Formula; Space group; Case; Theory; Result
Sr4Zr3O10 (strontium zirconium oxide); I4/mmm, no. 139; -; hybrid DFT (HSE06); computed smallest direct gap 5.103 eV
MgZr4N5 (magnesium zirconium nitride); Immm, no. 71; +1.5% (001) biaxial strain; vdW-DF-C09; density of states within about 0.2 eV of the Fermi level 0.255 states/eV per atom